DFT results

r²SCAN run on MgZrAl2 (space group P4/mmm) finished: elongation of the Wulff shape = 1.16, flatness of the crystal's equilibrium form = 1, surface area fraction of the dominant form on the equilibrium crystal shape = 37.9 %, Wulff-averaged surface energy = 1.57 J/m², formation energy E_f of 5 nm NPs = -0.177 eV/atom, degree of sphericity of the equilibrium crystal habit = 0.95
r²SCAN run on Sc3SiSe2 (space group C2/c, no. 15) finished: elongation of the Wulff shape = 1.02, flatness of the crystal's equilibrium form = 1, Wulff-averaged surface energy = 0.672 J/m², formation energy E_f of 5 nm NPs = -1.417 eV/atom, degree of sphericity of the equilibrium crystal habit = 0.81
r²SCAN run on Pd2Si (space group P-62m) finished: elongation of the Wulff shape = 1, flatness of the crystal's equilibrium form = 1.031, surface area fraction of the dominant form on the equilibrium crystal shape = 44 %, Wulff-averaged surface energy = 1.52 J/m², formation energy E_f of 5 nm NPs = -0.517 eV/atom, degree of sphericity of the equilibrium crystal habit = 0.97
r²SCAN run on D022-TiGa3 finished: elongation of the Wulff shape = 1.09, flatness of the crystal's equilibrium form = 1, surface area fraction of the dominant form on the equilibrium crystal shape = 35 %, Wulff-averaged surface energy = 1.41 J/m², formation energy E_f of 5 nm NPs = -0.228 eV/atom, degree of sphericity of the equilibrium crystal habit = 0.96